* BaInAlTe4 (space group P4/nbm), at 600 K: r2SCAN+rVV10 frequency below which heat is carried in 100 nm grains (50%) 32 cm-1, frequency below which heat is carried in 100 nm grains (90%) 77 cm-1
* α-OsP4 (space group P21/c), at 600 K: r2SCAN meta-GGA frequency below which heat is carried in 100 nm grains (50%) 93 cm-1, frequency below which heat is carried in 100 nm grains (90%) 257 cm-1
* MnGaIrO6 (space group C2/c), T = 600 K: r2SCAN+U frequency below which heat is carried in 100 nm grains (50%) 81 cm-1, frequency below which heat is carried in 100 nm grains (90%) 241 cm-1
* HfTiSnO6 (space group P42nm), at 300 K: r2SCAN meta-GGA frequency below which heat is carried in 100 nm grains (50%) 97 cm-1, frequency below which heat is carried in 100 nm grains (90%) 253 cm-1
* AuBr (space group P42/ncm), at 300 K: r2SCAN+rVV10 frequency below which heat is carried in 100 nm grains (50%) 41 cm-1, frequency below which heat is carried in 100 nm grains (90%) 169 cm-1
* CoS2O6F2 (space group P-3), T = 300 K: r2SCAN+U+rVV10 frequency below which heat is carried in 100 nm grains (50%) 61 cm-1, frequency below which heat is carried in 100 nm grains (90%) 210 cm-1
* double perovskite Ba2LuSbO6, T = 600 K: r2SCAN meta-GGA frequency below which heat is carried in 100 nm grains (50%) 105 cm-1, frequency below which heat is carried in 100 nm grains (90%) 234 cm-1
* AgCoCr4Se8 (space group F-43m), T = 300 K: r2SCAN meta-GGA frequency below which heat is carried in 100 nm grains (50%) 48 cm-1, frequency below which heat is carried in 100 nm grains (90%) 127 cm-1
* Sr6ScAl(BO3)6 (space group R-3), T = 300 K: r2SCAN meta-GGA frequency below which heat is carried in 100 nm grains (50%) 63 cm-1, frequency below which heat is carried in 100 nm grains (90%) 205 cm-1
* scheelite-type LuVO4, T = 300 K: r2SCAN meta-GGA frequency below which heat is carried in 100 nm grains (50%) 80 cm-1, frequency below which heat is carried in 100 nm grains (90%) 307 cm-1
* HoWB4 (space group Pbam), T = 300 K: r2SCAN meta-GGA frequency below which heat is carried in 100 nm grains (50%) 107 cm-1, frequency below which heat is carried in 100 nm grains (90%) 193 cm-1
* Y2CrO6 (space group C2/c), at 300 K: r2SCAN meta-GGA frequency below which heat is carried in 100 nm grains (50%) 82 cm-1, frequency below which heat is carried in 100 nm grains (90%) 409 cm-1
* PdSeO4 (space group C2/c), T = 300 K: r2SCAN meta-GGA frequency below which heat is carried in 100 nm grains (50%) 67 cm-1, frequency below which heat is carried in 100 nm grains (90%) 216 cm-1
* Zn2FeCr3O8 (space group R-3m), T = 600 K: r2SCAN+U frequency below which heat is carried in 100 nm grains (50%) 102 cm-1, frequency below which heat is carried in 100 nm grains (90%) 257 cm-1
* K4Hf5O12 (space group P-3m1), at 300 K: r2SCAN meta-GGA frequency below which heat is carried in 100 nm grains (50%) 72 cm-1, frequency below which heat is carried in 100 nm grains (90%) 259 cm-1
* perovskite ZnGeO3 (space group Pnma), T = 600 K: r2SCAN meta-GGA frequency below which heat is carried in 100 nm grains (50%) 97 cm-1, frequency below which heat is carried in 100 nm grains (90%) 391 cm-1
* PtCrSnO6 (space group P42nm), at 300 K: r2SCAN meta-GGA frequency below which heat is carried in 100 nm grains (50%) 107 cm-1, frequency below which heat is carried in 100 nm grains (90%) 211 cm-1
* SrSiF (space group R-3m), T = 600 K: r2SCAN meta-GGA frequency below which heat is carried in 100 nm grains (50%) 85 cm-1, frequency below which heat is carried in 100 nm grains (90%) 196 cm-1
* Zn2Sn3O8 (space group P63mc), at 300 K: r2SCAN meta-GGA frequency below which heat is carried in 100 nm grains (50%) 66 cm-1, frequency below which heat is carried in 100 nm grains (90%) 201 cm-1
* KCrV2O7 (space group P2/c), T = 600 K: r2SCAN+U frequency below which heat is carried in 100 nm grains (50%) 77 cm-1, frequency below which heat is carried in 100 nm grains (90%) 404 cm-1
* Li8NbO6 (space group P-1), T = 300 K: r2SCAN meta-GGA frequency below which heat is carried in 100 nm grains (50%) 99 cm-1, frequency below which heat is carried in 100 nm grains (90%) 335 cm-1
* CuZnCr4Se8 (space group F-43m), T = 300 K: r2SCAN meta-GGA frequency below which heat is carried in 100 nm grains (50%) 62 cm-1, frequency below which heat is carried in 100 nm grains (90%) 132 cm-1
* orthorhombic SiP2 (space group Pnma), T = 300 K: r2SCAN+rVV10 frequency below which heat is carried in 100 nm grains (50%) 113 cm-1, frequency below which heat is carried in 100 nm grains (90%) 209 cm-1
* YSc3S6 (space group P21/m), T = 600 K: r2SCAN meta-GGA frequency below which heat is carried in 100 nm grains (50%) 82 cm-1, frequency below which heat is carried in 100 nm grains (90%) 223 cm-1